Task: estimate the rev-vdW-DF2 result for SiH3SiHSiH3/Ti5Si3(0001) with mixed Si/Ti termination (remark: the program warned about an electronic state).
Answer: shortest adsorbate-to-substrate Si–Ti bond distance 2.55 angstrom, shortest adsorbate-to-substrate H–Ti bond distance 2.00 angstrom, longest Si-H bond length in the adsorbate 1.57 angstrom and length of the Si–Si bond in the adsorbed state 2.32 angstrom